monoclinic FeCo3Ni [P21/m]
functional: r2SCAN+rVV10
density of electronic states g(E) within roughly 0.2 eV on either side of the Fermi level: 0.768 states/eV per atom
spin polarization near E_F: -63.79 %
largest single-site spin moment (m_max): 2.973 μ_B

CoPdSi [P4/nmm]
functional: PBEsol
density of electronic states g(E) within roughly 0.2 eV on either side of the Fermi level: 0.506 states/eV per atom

orthorhombic MoRh [Cmmm]
functional: SOGGA
density of electronic states g(E) within roughly 0.2 eV on either side of the Fermi level: 0.897 states/eV per atom
Fermi-surface average of v_F: 3.521 10⁵ m/s

tetragonal dinickel boride [I4/mcm]
functional: WC
density of electronic states g(E) within roughly 0.2 eV on either side of the Fermi level: 0.610 states/eV per atom